{"compound": "TiAuIn₂", "space_group": "P4/mmm", "method": "r2SCAN", "density of states within about 0.4 eV of the Fermi level [states/eV per atom]": 0.523}
{"compound": "Ca₂Ni₄PAs₃", "space_group": "C222", "system": "Sb incorporated on the As sublattice (4-fold site), 1 in every 9 substituted", "method": "r2SCAN", "density of states within about 0.4 eV of the Fermi level [states/eV per atom]": 0.560}
{"compound": "Rh₂AgZn₃", "space_group": "Cmmm", "system": "neutral Zn vacancy (14-fold site), 24-atom host supercell", "method": "HSE06", "density of states within about 0.4 eV of the Fermi level [states/eV per atom]": 0.219}
{"compound": "Hf₃Zr₃CN₃", "space_group": "P1", "system": "neutral Hf vacancy (site 3 of 3), 30-atom host supercell", "method": "optB88-vdW", "density of states within about 0.4 eV of the Fermi level [states/eV per atom]": 0.502}
{"compound": "Ti₂Mn₃Si", "space_group": "P6₃/mmc", "method": "HSE03", "density of states within about 0.4 eV of the Fermi level [states/eV per atom]": 0.702}
{"compound": "Sr2Cu", "space_group": "I4/mcm", "system": "Mn substituting for Cu, 1 in 8", "method": "optB86b-vdW", "density of states within about 0.4 eV of the Fermi level [states/eV per atom]": 0.913, "spin polarisation near the Fermi level [%]": -9.74, "net spin moment of the cell [μB]": 3.996, "largest spin moment on one atom [μB]": 3.837}
{"compound": "delta-Pd₂Al₃", "space_group": "P-3m1", "system": "Ca incorporated on the Pd sublattice, 1 in every 18 substituted", "method": "LDA", "density of states within about 0.4 eV of the Fermi level [states/eV per atom]": 0.257}
{"compound": "ZrV₄Ru₅", "space_group": "P4/mmm", "system": "neutral antisite Zr on the Ru sublattice (14-fold site), 40-atom host supercell", "method": "r2SCAN+rVV10", "density of states within about 0.4 eV of the Fermi level [states/eV per atom]": 0.967}
{"compound": "L10 VRh", "system": "Ni incorporated on the Rh sublattice, 1 in every 16 substituted", "method": "r2SCAN", "density of states within about 0.4 eV of the Fermi level [states/eV per atom]": 1.019}
{"compound": "Ti₅Rh₃", "space_group": "P6₃/mcm", "system": "Mo incorporated on the Ti sublattice (8-fold site), 1 in every 20 substituted", "method": "SCAN", "density of states within about 0.4 eV of the Fermi level [states/eV per atom]": 1.006}
{"compound": "Ag₂TcBr₆", "system": "Mg incorporated on the Ag sublattice in a sheet, 1 in every 8 substituted", "method": "r2SCAN+D3(BJ)", "density of states within about 0.4 eV of the Fermi level [states/eV per atom]": 0.822}
{"compound": "Ti₅Sn₄", "space_group": "P6₃/mcm", "system": "neutral Ti vacancy (7-fold site), 36-atom host supercell", "method": "HISS", "density of states within about 0.4 eV of the Fermi level [states/eV per atom]": 0.540}
{"compound": "Ti₂InS", "space_group": "R-3m", "system": "Zr incorporated on the Ti sublattice, 1 in every 14 substituted", "method": "HISS", "density of states within about 0.4 eV of the Fermi level [states/eV per atom]": 0.552}
{"compound": "Y₅Sn₃", "space_group": "I4/mcm", "method": "r2SCAN", "density of states within about 0.4 eV of the Fermi level [states/eV per atom]": 0.927}
{"compound": "Sc6IrSb2", "space_group": "P31m", "system": "neutral Sb vacancy, 27-atom cell", "method": "r2SCAN", "density of states within about 0.4 eV of the Fermi level [states/eV per atom]": 1.036}
{"compound": "Y2Pt6P", "space_group": "C2/m", "system": "S substituting for P, 16.7% S", "method": "HSE06", "density of states within about 0.4 eV of the Fermi level [states/eV per atom]": 0.300}
{"compound": "HfTaV2Ge2", "space_group": "P4mm", "system": "neutral Hf vacancy, 24-atom cell", "method": "v2-sregTM", "density of states within about 0.4 eV of the Fermi level [states/eV per atom]": 0.532}
{"compound": "Pd3Te4", "space_group": "C2/m", "system": "Se substituting for Te (4-fold site), 1 in 16", "method": "r2SCAN", "density of states within about 0.4 eV of the Fermi level [states/eV per atom]": 0.501}
{"compound": "TiNbWAl₅", "space_group": "P4/mmm", "system": "Zn incorporated on the Al sublattice (next to 6 Al, 2 Nb, 2 Ti and 2 W), 1 in every 20 substituted", "method": "rev-vdW-DF2", "density of states within about 0.4 eV of the Fermi level [states/eV per atom]": 0.541}
{"compound": "Au8Ga2Sb", "space_group": "P-1", "system": "neutral Au vacancy (8-fold site), 33-atom cell", "method": "PBEsol", "density of states within about 0.4 eV of the Fermi level [states/eV per atom]": 0.305}
{"compound": "TaW₃S₄Se₄", "space_group": "Pm", "method": "r2SCAN+rVV10", "density of states within about 0.4 eV of the Fermi level [states/eV per atom]": 0.265}
{"compound": "Ti₃V₃C₅N", "space_group": "P4/mmm", "method": "PBEsol", "density of states within about 0.4 eV of the Fermi level [states/eV per atom]": 0.453, "spin polarisation near the Fermi level [%]": 1.02, "largest spin moment on one atom [μB]": 0.075}
{"compound": "V₃P", "space_group": "Pm-3n", "system": "As incorporated on the P sublattice, 1 in every 8 substituted", "method": "HISS", "density of states within about 0.4 eV of the Fermi level [states/eV per atom]": 0.294}
{"compound": "Ti₄AuSbN₂", "space_group": "P-6m2", "system": "neutral Sb vacancy, 32-atom host supercell", "method": "OFR2", "density of states within about 0.4 eV of the Fermi level [states/eV per atom]": 0.673}
{"compound": "Ti6PtAu", "space_group": "Pm-3", "system": "neutral Ti vacancy, 32-atom cell", "method": "AM05", "density of states within about 0.4 eV of the Fermi level [states/eV per atom]": 1.245}
{"compound": "CaCuO₂", "space_group": "P4/mmm", "system": "W incorporated on the Ca sublattice, dopant: W, 25%", "method": "r2SCAN", "density of states within about 0.4 eV of the Fermi level [states/eV per atom]": 0.417}
{"compound": "ZrIr₆Al₅", "space_group": "Cmmm", "method": "r2SCAN", "density of states within about 0.4 eV of the Fermi level [states/eV per atom]": 0.259}
{"compound": "PdAgSn₄", "space_group": "P4/mmm", "system": "Ge incorporated on the Sn sublattice, 1 in every 16 substituted", "method": "HSEsol", "density of states within about 0.4 eV of the Fermi level [states/eV per atom]": 0.408}
{"compound": "YbBi₂O₄I", "space_group": "P4/mmm", "system": "neutral antisite Bi on the I sublattice, 32-atom host supercell", "method": "PBEsol", "density of states within about 0.4 eV of the Fermi level [states/eV per atom]": 2.073}
{"compound": "Sr₅Ca₂", "space_group": "C2/m", "system": "Ba incorporated on the Ca sublattice, 1 in every 8 substituted", "method": "HSE06", "density of states within about 0.4 eV of the Fermi level [states/eV per atom]": 1.015}
{"compound": "Nb2MoCu", "space_group": "P4/mmm", "system": "neutral Nb-on-Cu antisite, 32-atom cell", "method": "WC", "density of states within about 0.4 eV of the Fermi level [states/eV per atom]": 0.778}
{"compound": "Mg₂Pd₃Sn₂", "space_group": "R3m", "system": "neutral Sn vacancy (11-fold site), 28-atom host supercell", "method": "r2SCAN", "density of states within about 0.4 eV of the Fermi level [states/eV per atom]": 0.313}